{"compound": "NiSc2Y", "space_group": "Immm, orthorhombic", "method": "DFT-r2SCAN", "volume per atom [Å³/atom]": 22}
{"compound": "Cu3Mg3As4O16", "space_group": "P21/c, monoclinic", "method": "r2SCAN+U", "volume per atom [Å³/atom]": 12}
{"compound": "Al3Mg9La", "space_group": "C2/m, monoclinic", "method": "DFT-r2SCAN", "volume per atom [Å³/atom]": 22}
{"compound": "Ni-struvite (NH4NiPO4·6H2O)", "method": "r2SCAN+U+rVV10", "volume per atom [Å³/atom]": 8}
{"compound": "Cr2NdSi2", "space_group": "I4/mmm, tetragonal", "method": "DFT-r2SCAN", "volume per atom [Å³/atom]": 18}
{"compound": "Pt3PdB2", "space_group": "Pm, monoclinic", "method": "DFT-r2SCAN", "volume per atom [Å³/atom]": 13}
{"compound": "SnBa5Te6", "space_group": "C2/m, monoclinic", "method": "r2SCAN+rVV10", "volume per atom [Å³/atom]": 41}
{"compound": "PdZr5", "space_group": "Cmmm, orthorhombic", "method": "DFT-r2SCAN", "volume per atom [Å³/atom]": 21}
{"compound": "Ca3Cu4Sb4", "space_group": "P-3m1", "method": "DFT-r2SCAN", "volume per atom [Å³/atom]": 23}
{"compound": "IrGaMnO6", "space_group": "C2/c, monoclinic", "method": "r2SCAN+U", "volume per atom [Å³/atom]": 10}
{"compound": "LaMg7Al5", "space_group": "Imm2", "method": "DFT-r2SCAN", "volume per atom [Å³/atom]": 21}
{"compound": "TaP2O7", "space_group": "P21, monoclinic", "method": "DFT-r2SCAN", "volume per atom [Å³/atom]": 14}
{"compound": "Li4CoFe3P4O16", "space_group": "Pm, monoclinic", "method": "r2SCAN+U", "volume per atom [Å³/atom]": 10}
{"compound": "palladium dioxide (PdO2)", "space_group": "R-3m, rhombohedral", "method": "r2SCAN+rVV10", "volume per atom [Å³/atom]": 13}
{"compound": "RhCo2MgC", "space_group": "P4/mmm, tetragonal", "method": "DFT-r2SCAN", "volume per atom [Å³/atom]": 12}
{"compound": "Tl2CdCa8", "space_group": "C2/m, monoclinic", "method": "DFT-r2SCAN", "volume per atom [Å³/atom]": 34}